Simulation summary

| compound | space group | case | theory | ionization energy [eV] |
|---|---|---|---|---|
| Ag1 S1 Se1 Y1 | R-3m | (10-11)-oriented surface, film thickness 11.2 Å | PBEsol | 5.2 |